DFT results

Formula; Space group; Case; Functional; Remark; Maximum PM-phase persistent d-shell moment [μ_B]; max. instantaneous d moment [μ_B]
Ga₂Mn₅Ge; I4̄m2; +1% biaxial strain in the (001) plane; PBEsol+DMFT; not the ground state; 2.382; 2.882